Formula & System & Theory & Rhodium–sulfur distance [angstrom] \\
\hline
gaseous RhS & name: rhodium monosulfide & ωB97X-D3(BJ) & 2.044 \\